{"compound": "amorphous InGaZnO4 quenched at 3 K/ps", "system": "In atom (with a share of the trapped electrons; neighbours O at 2.13, 2.21, 2.24, 2.27 and 2.47 Å; nearest metal In at 2.84 Å; 5.51 Å from the defect) at an O vacancy holding one H (charge -1; as H on metal; the missing O was bonded to 1 In, 1 Ga and 2 Zn; nearest metals Zn at 1.6 Å, Zn at 1.9 Å, Ga at 2.2 Å, In at 2.6 Å and Ga at 3.0 Å)", "method": "HSE06 ΔSCF on r2SCAN geometries", "remark": "not checked against measurements; a learned potential made the glass; metals trap two of the electrons, and in HSE06 such forms are almost never as stable as charge +1; without the cell's charged background, about 0.2 eV higher per unit of positive charge", "In 3d binding energy relative to the average for indium in the defect-free film [eV]": -0.62}